Simulation summary

DFT-PBEsol run on Pb2ZrTiO6 (lead zirconate titanate 50/50) [Imm2, orthorhombic] (remark: doubtful: the cell's symmetry or starting geometry may have kept it from a lower structure) finished: orientationally averaged effective hole mass (harmonic average) = 0.505 mₑ
DFT (LDA) run on Cd3Br4Cl2 [P-1, triclinic], (100) in-plane biaxial strain of -3.6% (remark: doubtful) finished: orientationally averaged effective hole mass (harmonic average) = 1.042 mₑ
LAK run on CrF2 (chromous fluoride) [P21/c, monoclinic], uniaxial [100] strain of +2.25% finished: orientationally averaged effective hole mass (harmonic average) = 5.151 mₑ, max. atomic spin moment m_s = 3.745 μ_B; vs experiment: unstrained CrF2 (distorted rutile, P21/c): ordered moment 4 μB (for Cr)
DFT-r2SCAN run on ordered InP0.5As0.5 [P3m1, trigonal] finished: orientationally averaged effective hole mass (harmonic average) = 0.156 mₑ
DFT-PBE run on monoclinic lithium zirconium oxide [C2/c, monoclinic], (001) in-plane biaxial strain of -1% (remark: doubtful) finished: orientationally averaged effective hole mass (harmonic average) = 1.479 mₑ
DFT-PBE run on InGaAl2O6 [R3, rhombohedral] (remark: doubtful) finished: orientationally averaged effective hole mass (harmonic average) = 1.665 mₑ
r2SCAN+rVV10 run on MgGe2ZrO5 [P3m1, trigonal], (0001) in-plane biaxial strain of +1.5%, no out-of-plane cell relaxation finished: orientationally averaged effective hole mass (harmonic average) = 4.032 mₑ, energy relative to the unstrained structure = 6.016 meV/atom, average in-plane normal stress (+ tensile, − compressive) = 4.114 GPa
DFT-PBE run on NaAgTe [P4/nmm, tetragonal] finished: orientationally averaged effective hole mass (harmonic average) = 0.175 mₑ, shear modulus (VRH average) = 11.62 GPa, aggregate Young's modulus Y (VRH) = 30.79 GPa, elastic constant C11 = 56.46 GPa, elastic constant C12 = 8.67 GPa
vdW-DF-C09 run on ordered W0.5Mo0.5O3 [Cmm2, orthorhombic], uniaxial [100] strain of -1% (remark: doubtful) finished: orientationally averaged effective hole mass (harmonic average) = 1.679 mₑ
DFT-PBEsol run on TaVNb2O10 [Cm, monoclinic], at 10 GPa finished: orientationally averaged effective hole mass (harmonic average) = 1.752 mₑ
DFT-PBE run on ordered Ge0.75Si0.25O2 [Cmmm, orthorhombic], (100) in-plane biaxial strain of +1.5% finished: orientationally averaged effective hole mass (harmonic average) = 1.368 mₑ, energy relative to the unstrained structure = 7.229 meV/atom, average in-plane normal stress (+ tensile, − compressive) = 8.526 GPa
DFT-PBEsol run on BaPbZr2O6 [Pmm2, orthorhombic], +1% [001] uniaxial strain, lateral dimensions fixed finished: orientationally averaged effective hole mass (harmonic average) = 0.721 mₑ, energy relative to the unstrained structure = 0.941 meV/atom, uniaxial tensile stress (negative in compression) = 2.304 GPa
DFT-PBE run on NaO (disodium peroxide) [Immm, orthorhombic] finished: orientationally averaged effective hole mass (harmonic average) = 2.924 mₑ
WC run on rock-salt strontium monosulfide [Fm-3m, cubic] finished: orientationally averaged effective hole mass (harmonic average) = 0.493 mₑ
DFT-r2SCAN run on tetragonal barium dioxide [I4/mmm, tetragonal] (remark: doubtful) finished: orientationally averaged effective hole mass (harmonic average) = 2.868 mₑ
DFT-PBEsol run on Sn2ZrTiO6 [P4mm, tetragonal] finished: orientationally averaged effective hole mass (harmonic average) = 0.463 mₑ